tetragonal Fe<sub>3</sub>Co<sub>4</sub>Ge in #123, at 2 GPa; r2SCAN meta-GGA; V/N: 11.4 Å^3/atom
orthorhombic TaNbAsP in #44; r2SCAN meta-GGA; V/N: 16.6 Å^3/atom